{"formula": "MgAl2SiN4", "sg": "Pmn21", "case": "carriers: holes", "xc": "PBEsol, with the gap widened to HSE06's", "optical dielectric constant ε_∞ with the gap opened to match HSE06": 4.0, "ε_static (E_g widened to the HSE06 value)": 8.1}
{"formula": "yttrium hafnium nitride Y3HfN4", "sg": "C2/m", "case": "(31-1) facet", "xc": "r2SCAN", "surface energy σ [J/m^2]": 1.24}
{"formula": "LuBiO4", "sg": "P4/nbm", "xc": "HSE06", "theoretical VBM–CBM gap [eV]": 2.33}
{"formula": "lanthanum magnesium silicide La3Mg4Si4", "sg": "Immm", "xc": "r²SCAN, from the optical spectrum", "ħω_p (Drude) [eV]": 2.43}